According to HSE06 ΔSCF on r2SCAN+rVV10 geometries, a C atom (in C12H28HfO4; bonded to 3 H and C; one of 8 alike) of reacted Hf(OiPr)4 (split into C9H21HfO3 (on O) and C3H7O (on Si)) on a-SiO₂ (4.1 Si-CH₃/nm²) (θ = 0.34 nm⁻²) (remark: its lab check passed, but had no case like this; one small patch, and a learned potential made the glass; other products may be lower) has a core-level C 1s binding energy (from the vacuum level of the adsorbate-free surface, calibrated to one measured line) of 289.94 eV.